DFT results

Within RPBE on rescaled r²SCAN geometries, cleavage along a (111) plane doped with Cd at Ir sites in Ir (Fm-3m) (Γ_Cd = 3.91 nm⁻² (1 per 4 primitive 2D cells), cell charge q = 0, cleaved between atomic planes spaced by 2.22 Å) (remark: the same calculation in r2SCAN missed its lab check) is found to have a segregation energy per Cd atom from the bulk to the relaxed fracture surface (negative for an embrittler) of -1.53 eV and a change in relaxed work of separation ΔW_sep/W_sep,0 relative to the pure crystal of -22.6 %.
Within r²SCAN+rVV10 on r²SCAN geometries, cleavage along a (10-10) plane doped with Cd at Al sites in AlN (P6_3mc) (B4 structure, planar density of cadmium atoms 1.62/nm², equivalent to 1 in 4 primitive cells of the plane, zero net cell charge, atomic layers 1.79 Å apart at the cleavage plane, each half ending in Al and N) (remark: not checked against measurements; may depend on the slab's thickness) is found to have a segregation energy per Cd atom from the bulk to the relaxed fracture surface (negative for an embrittler) of -2.01 eV, a change in relaxed work of separation ΔW_sep/W_sep,0 relative to the pure crystal of -10.0 % and a relaxed cleavage energy (sum over both faces) of 4.72 J m-2.